First-principles data

Formula & Space group & Functional & Net moment [μB/atom] \\
\hline
TiNi$_{4}$P$_{2}$ & P4$_{2}$/mnm, no. 136 & DFT (r2SCAN) & 0.10 \\
Li3CuF6 & Pna21 & DFT (r2SCAN) & 0.20 \\
YBi$_{2}$O$_{4}$Se & P4/mmm, no. 123 & DFT (r2SCAN) & 0.00 \\
RbCuAl(PO$_{4}$)$_{2}$ & P2$_{1}$/c, no. 14 & DFT (r2SCAN) & 0.00 \\
GdAsS & Pnma, no. 62 & DFT (r2SCAN) & 0.00 \\
Ce2Np2N7 & Fd-3m & DFT (r2SCAN) & 0.09 \\
Cu$_{2}$FeF$_{6}$ & P2$_{1}$/c, no. 14 & r²SCAN+U & 0.00 \\
HfFe3Co8Ga4 & R-3m & DFT (r2SCAN) & 1.03 \\
AcMgPuO$_{6}$ & P312, no. 149 & r²SCAN+U & 0.11 \\
ordered Rb$_{0.5}$Na$_{0.5}$NiCl$_{4}$ & R-3, no. 148 & r²SCAN+U+rVV10 & 0.00 \\
SrCoZnP & P4/nmm, no. 129 & r²SCAN+rVV10 & 0.12 \\
FeNb$_{4}$Te$_{4}$ & Pbam, no. 55 & r²SCAN+rVV10 & 0.22 \\
Ti2V11 & R-3m & DFT (r2SCAN) & 0.11 \\
Ra3Fe3TaSi2O14 & P321 & r²SCAN+U & 0.22 \\
W$_{8}$Mo$_{2}$Fe & C2/m, no. 12 & DFT (r2SCAN) & 0.00 \\
NiRh$_{5}$Pt$_{6}$ & Immm, no. 71 & DFT (r2SCAN) & 0.52 \\
Y2NiTiO6 & R3 & r²SCAN+U & 0.00 \\
Sr$_{2}$Ni$_{16}$Al & R3m, no. 160 & DFT (r2SCAN) & 0.42 \\
CaY$_{3}$Mg$_{6}$ & P2$_{1}$/m, no. 11 & DFT (r2SCAN) & 0.07 \\
ordered Cs$_{1.5}$K$_{0.5}$CoCl$_{4}$ & P-3m1, no. 164 & r²SCAN+U+rVV10 & 0.00 \\
La$_{2}$Y$_{2}$Sn$_{2}$O & I4/mmm, no. 139 & DFT (r2SCAN) & 0.25 \\
Fe2Ni5Zn & I4/mmm & DFT (r2SCAN) & 1.04 \\
Ca$_{2}$VH$_{6}$ & Fm-3m, no. 225 & DFT (r2SCAN) & 0.00 \\
Y$_{3}$Co$_{7}$B$_{2}$ & P6$_{3}$/mmc, no. 194 & DFT (r2SCAN) & 0.00 \\